First-principles data

DFT-PBEsol run on V2CuGa (Pmmm) finished: volume = 13 Å3/atom
hybrid DFT (HSE06) run on Cs2MgCl4 (I4/mmm) finished: calculated bandgap = 6.2 eV
hybrid DFT (HSE06) run on KLi2F3 (Immm) finished: calculated minimum direct band gap = 9.369 eV, GH = 26.69 GPa, modulus of elasticity (Hill average) = 68.15 GPa, Hill-averaged Poisson ratio = 0.277, longitudinal sound velocity vl (polycrystalline) = 5.751 km s⁻¹, isotropic aggregate VS = 3.194 km s⁻¹
DFT-PBEsol run on ZrCdGa2 (P4/mmm), at 1.5 GPa (remark: without LO-TO splitting) finished: highest-frequency Γ mode without LO–TO splitting = 222 cm⁻¹
DFT-PBEsol run on SrHfO3 (R-3), +2% biaxial strain in the (0001) plane, other dimensions held (remark: without LO-TO splitting) finished: highest-frequency Γ mode without LO–TO splitting = 623 cm⁻¹
DFT (r2SCAN) run on PbCd3Zn2Se6 (Cm) (remark: doubtful) finished: directional harmonic mean hole mass ⟨1/mh*⟩⁻¹ = 1.207 m_e
rVV10 run on MgBiSbF12 (P1) finished: min. optical phonon freq. at Γ (imag. as negative) = 70.25 cm⁻¹
DFT-PBEsol run on Ba2ZnO2Br2 (C2/m) finished: B0 = 38 GPa
DFT (r2SCAN) run on Au2PdSn (I-4m2) finished: formation enthalpy = -0.2 eV atom⁻¹
BEEF-vdW run on CuHfAs2 (R-3m) finished: DOS within ~0.2 eV of EF = 0.593 states/eV per atom, Fermi-surface average of vF = 4.921 10⁵ m/s
DFT (r2SCAN) run on ordered SrMgZnSi1.5Ge0.5 (C2) finished: min. optical phonon freq. at Γ (imag. as negative) = 87.18 cm⁻¹
DFT (r2SCAN) run on wurtzite GaAs, +3% biaxial strain in the (11-20) plane finished: energy relative to the unstrained structure = 19.81 meV atom⁻¹, average in-plane stress (tensile positive) = 4.462 GPa